DFT results

Q: What does r²SCAN give for LuPt2Si2 [I4/mmm]?
A: The formation energy is -1.02 eV per atom.